{"compound": "interstitially incorporated In in amorphous Ta40W35Si25", "system": "initially placed in the largest voids and relaxed, averaged over sites", "method": "DFT-r2SCAN", "remark": "this method missed its lab check; a learned potential made the glass; some hops end in hardly any well; single hops understate the barrier to diffusion", "minimum single-hop barrier [eV]": 1.64}
{"compound": "interstitially incorporated Y in amorphous Ru50Zr50", "system": "initially placed in the largest voids and relaxed, averaged over sites", "method": "PBEsol on r2SCAN geometries", "remark": "the same calculation in r2SCAN missed its lab check; a learned potential made the glass; single hops understate the barrier to diffusion", "minimum single-hop barrier [eV]": 1.61}
{"compound": "interstitially incorporated Be in amorphous Ru80P20", "system": "initially placed in the largest voids and relaxed, averaged over sites", "method": "RPBE on r2SCAN geometries", "remark": "the same calculation in r2SCAN missed its lab check; a learned potential made the glass; single hops understate the barrier to diffusion", "minimum single-hop barrier [eV]": 1.06}
{"compound": "interstitially incorporated Ga in amorphous Ta75Si25", "system": "initially placed in the largest voids and relaxed, averaged over sites", "method": "RPBE on r2SCAN geometries", "remark": "the same calculation in r2SCAN missed its lab check; a learned potential made the glass; some hops don't start from their lowest state; some hops end in hardly any well; single hops understate the barrier to diffusion", "minimum single-hop barrier [eV]": 0.74, "E_sol at the saddle point of the easiest hop, referenced to bulk Ga [eV]": 1.71}
{"compound": "interstitially incorporated Sb in amorphous Ti35Al15N50", "system": "initially placed in the largest voids and relaxed, averaged over sites", "method": "RPBE on r2SCAN geometries", "remark": "the same calculation in r2SCAN missed its lab check; a learned potential made the glass; other atoms move most in some hops; single hops understate the barrier to diffusion", "minimum single-hop barrier [eV]": 2.35, "E_sol at the saddle point of the easiest hop, referenced to bulk Sb [eV]": 4.06}
{"compound": "interstitially incorporated Li in amorphous Hf41Si11N48", "system": "initially placed in the largest voids and relaxed, averaged over sites", "method": "RPBE on r2SCAN geometries", "remark": "the same calculation in r2SCAN missed its lab check; a learned potential made the glass; single hops understate the barrier to diffusion", "minimum single-hop barrier [eV]": 1.22, "E_sol at the saddle point of the easiest hop, referenced to bulk Li [eV]": 0.92}
{"compound": "interstitially incorporated Si in amorphous ZrB2", "system": "initially placed in the largest voids and relaxed, averaged over sites", "method": "PBEsol on r2SCAN geometries", "remark": "the same calculation in r2SCAN missed its lab check; a learned potential made the glass; other atoms move most in some hops; single hops understate the barrier to diffusion", "minimum single-hop barrier [eV]": 1.70, "E_sol at the saddle point of the easiest hop, referenced to bulk Si [eV]": 1.69}
{"compound": "interstitially incorporated La in amorphous Cu50Zr50", "system": "initially placed in the largest voids and relaxed, averaged over sites", "method": "PBEsol on r2SCAN geometries", "remark": "the same calculation in r2SCAN missed its lab check; a learned potential made the glass; single hops understate the barrier to diffusion", "minimum single-hop barrier [eV]": 1.46}
{"compound": "interstitially incorporated Au in amorphous Pd80Si20", "system": "initially placed in the largest voids and relaxed, averaged over sites", "method": "DFT-r2SCAN", "remark": "this method missed its lab check; a learned potential made the glass; other atoms move most in some hops; single hops understate the barrier to diffusion", "minimum single-hop barrier [eV]": 0.75}
{"compound": "an extra Ta atom in amorphous TiB2", "system": "relaxed from the largest voids, mean over sites", "method": "PBEsol on r2SCAN geometries", "remark": "the same calculation in r2SCAN missed its lab check; a learned potential made the glass; the glass settled further at some sites; single hops understate the barrier to diffusion", "minimum single-hop barrier [eV]": 3.50, "E_sol at the saddle point of the easiest hop, referenced to bulk Ta [eV]": 2.05}
{"compound": "an extra Zn atom in amorphous Hf41Si11N48", "system": "relaxed from the largest voids, mean over sites", "method": "RPBE on r2SCAN geometries", "remark": "the same calculation in r2SCAN missed its lab check; a learned potential made the glass; some hops don't start from their lowest state; other atoms move most in some hops; single hops understate the barrier to diffusion", "minimum single-hop barrier [eV]": 0.86, "E_sol at the saddle point of the easiest hop, referenced to bulk Zn [eV]": 1.79}
{"compound": "interstitially incorporated Mg in amorphous TaN", "system": "initially placed in the largest voids and relaxed, averaged over sites", "method": "PBEsol on r2SCAN geometries", "remark": "the same calculation in r2SCAN missed its lab check; a learned potential made the glass; some hops end in hardly any well; single hops understate the barrier to diffusion", "minimum single-hop barrier [eV]": 1.84}
{"compound": "interstitially incorporated Bi in amorphous TiSi", "system": "initially placed in the largest voids and relaxed, averaged over sites", "method": "RPBE on r2SCAN geometries", "remark": "the same calculation in r2SCAN missed its lab check; a learned potential made the glass; single hops understate the barrier to diffusion", "minimum single-hop barrier [eV]": 1.73, "E_sol at the saddle point of the easiest hop, referenced to bulk Bi [eV]": 3.45}
{"compound": "interstitially incorporated Ge in amorphous Ta4N5", "system": "initially placed in the largest voids and relaxed, averaged over sites", "method": "DFT-r2SCAN", "remark": "this method missed its lab check; a learned potential made the glass; other atoms move most in some hops; some hops end in hardly any well; single hops understate the barrier to diffusion", "minimum single-hop barrier [eV]": 2.27}
{"compound": "interstitially incorporated Pd in amorphous Ru50Ti50", "system": "initially placed in the largest voids and relaxed, averaged over sites", "method": "PBEsol on r2SCAN geometries", "remark": "the same calculation in r2SCAN missed its lab check; a learned potential made the glass; single hops understate the barrier to diffusion", "minimum single-hop barrier [eV]": 1.29}
{"compound": "interstitially incorporated K in amorphous Ta50N32O18", "system": "initially placed in the largest voids and relaxed, averaged over sites", "method": "RPBE on r2SCAN geometries", "remark": "the same calculation in r2SCAN missed its lab check; a learned potential made the glass; some hops end in hardly any well; the glass settled further at some sites; other atoms move most in some hops; single hops understate the barrier to diffusion", "minimum single-hop barrier [eV]": 1.78, "E_sol at the saddle point of the easiest hop, referenced to bulk K [eV]": 2.78}
{"compound": "interstitially incorporated Be in amorphous W2C", "system": "initially placed in the largest voids and relaxed, averaged over sites", "method": "DFT-r2SCAN", "remark": "this method missed its lab check; a learned potential made the glass; the glass settled further at some sites; single hops understate the barrier to diffusion", "minimum single-hop barrier [eV]": 1.48, "E_sol at the saddle point of the easiest hop, referenced to bulk Be [eV]": 1.19}
{"compound": "an extra V atom in amorphous Ni50Ta50", "system": "relaxed from the largest voids, mean over sites", "method": "RPBE on r2SCAN geometries", "remark": "the same calculation in r2SCAN missed its lab check; a learned potential made the glass; single hops understate the barrier to diffusion", "minimum single-hop barrier [eV]": 1.13}
{"compound": "an extra Pd atom in amorphous Ru37Ta37N26", "system": "relaxed from the largest voids, mean over sites", "method": "PBEsol on r2SCAN geometries", "remark": "the same calculation in r2SCAN missed its lab check; a learned potential made the glass; single hops understate the barrier to diffusion", "minimum single-hop barrier [eV]": 1.63, "E_sol at the saddle point of the easiest hop, referenced to bulk Pd [eV]": 2.25}
{"compound": "an extra Mg atom in amorphous Ti35Al15N50", "system": "relaxed from the largest voids, mean over sites", "method": "PBEsol on r2SCAN geometries", "remark": "the same calculation in r2SCAN missed its lab check; a learned potential made the glass; single hops understate the barrier to diffusion", "minimum single-hop barrier [eV]": 1.48}
{"compound": "interstitially incorporated B in amorphous MoN", "system": "initially placed in the largest voids and relaxed, averaged over sites", "method": "DFT-r2SCAN", "remark": "this method missed its lab check; a learned potential made the glass; single hops understate the barrier to diffusion", "minimum single-hop barrier [eV]": 1.17, "E_sol at the saddle point of the easiest hop, referenced to bulk B [eV]": 0.83}
{"compound": "an extra Ga atom in amorphous W2C", "system": "relaxed from the largest voids, mean over sites", "method": "PBEsol on r2SCAN geometries", "remark": "the same calculation in r2SCAN missed its lab check; a learned potential made the glass; other atoms move most in some hops; single hops understate the barrier to diffusion", "minimum single-hop barrier [eV]": 2.38}
{"compound": "interstitially incorporated Pd in amorphous Ta40W35Si25", "system": "initially placed in the largest voids and relaxed, averaged over sites", "method": "PBEsol on r2SCAN geometries", "remark": "the same calculation in r2SCAN missed its lab check; a learned potential made the glass; other atoms move most in some hops; the glass settled further at some sites; single hops understate the barrier to diffusion", "minimum single-hop barrier [eV]": 1.34, "E_sol at the saddle point of the easiest hop, referenced to bulk Pd [eV]": 1.37}
{"compound": "interstitially incorporated Be in amorphous Ti42Si8N50", "system": "initially placed in the largest voids and relaxed, averaged over sites", "method": "PBEsol on r2SCAN geometries", "remark": "the same calculation in r2SCAN missed its lab check; a learned potential made the glass; single hops understate the barrier to diffusion", "minimum single-hop barrier [eV]": 0.88, "E_sol at the saddle point of the easiest hop, referenced to bulk Be [eV]": 0.16}